## chalcopyrite CuGaS2 (space group I-42d), Ta substituting for Ga, 1 in 8
DFT (LDA) results
remark: doubtful: the moment doesn't fit the electron count, so bands are partly filled on this k-mesh
net spin moment of the cell: 1.192 μB
largest spin moment on one atom: 0.620 μB

## FH2K3 (space group I4/mmm), neutral K-site vacancy (VK) (next to 4 F and 2 H), periodic cell with 30 atoms
mBEEF results
net spin moment of the cell: 1 μB
largest spin moment on one atom: 0.067 μB

## AlCoV2 (space group I4/mmm), neutral vanadium on the Al site, periodic cell with 32 atoms
DFT-r2SCAN results
remark: doubtful
net spin moment of the cell: 5.152 μB

## wurtzite MgTe (space group P63mc), Y-on-Mg substitution (YMg), 1 out of 24
DFT (LDA) results
remark: doubtful: the moment doesn't fit the electron count, so bands are partly filled on this k-mesh
net spin moment of the cell: 0.752 μB
largest spin moment on one atom: 0.314 μB

## CoRhRu (space group P3m1), Zn-on-Rh substitution (ZnRh), 1 out of 9
DFT-r2SCAN results
remark: doubtful
net spin moment of the cell: 21.02 μB

## Hf3S2Se8Sn2 (space group P-3m1), Ga-on-Sn substitution (GaSn), 1 out of 6
rVV10 results
remark: doubtful
net spin moment of the cell: 0.164 μB
largest spin moment on one atom: 0.040 μB

## Ag3S3SeV (space group R3m), Cd-on-Ag substitution (Cd(Ag)), 1 out of 12
DFT-PBEsol results
net spin moment of the cell: 1 μB
largest spin moment on one atom: 0.504 μB

## Cu3Nb2O8 (space group P-1), Rh-on-Nb substitution (RhNb), 1 out of 4
PBEsol+U results
remark: not the ground state
net spin moment of the cell: 4 μB
largest spin moment on one atom: 0.671 μB

## MgHfTi2O7 (space group C2), neutral Ti vacancy, 33-atom cell
r2SCAN+rVV10 results
net spin moment of the cell: 4 μB
largest spin moment on one atom: 0.927 μB

## As2In6PSb3 (space group Cm), neutral As self-interstitial (As(i)), periodic cell with 24 atoms
BEEF-vdW results
remark: doubtful: the moment doesn't fit the electron count, so bands are partly filled on this k-mesh
net spin moment of the cell: 0.762 μB
largest spin moment on one atom: 0.203 μB

## theta-Al2O3, Ge-on-Al substitution (GeAl) (6-fold site), 1 out of 12
DFT-r2SCAN results
net spin moment of the cell: 1 μB
largest spin moment on one atom: 0.386 μB

## Al7As3P2Sb2 (space group R3m), neutral P-site vacancy (VP) (site 2 of 2), periodic cell with 56 atoms
optB86b-vdW results
remark: doubtful
net spin moment of the cell: 0.334 μB
largest spin moment on one atom: 0.020 μB

## O6Ru2Sr (space group P-31m), Ir-on-Ru substitution (IrRu), 1 out of 6
DFT (LDA) results
remark: doubtful
net spin moment of the cell: 0.001 μB
largest spin moment on one atom: 0.000 μB

## enargite-type Cu3PS4, Te-on-Cu substitution (TeCu) (site 1 of 2), 1 out of 12
DFT-PBEsol results
net spin moment of the cell: 0.998 μB
largest spin moment on one atom: 0.264 μB

## Ba2LaO6Ta (space group R-3), Zr-on-La substitution (ZrLa), 1 out of 4
DFT-PBEsol results
remark: doubtful
net spin moment of the cell: 0.333 μB
largest spin moment on one atom: 0.054 μB

## Cd2Te3Zn (space group P1), vanadium-on-Zn substitution (site 2 of 2), 1 out of 4
DFT-r2SCAN results
net spin moment of the cell: 3 μB
largest spin moment on one atom: 2.668 μB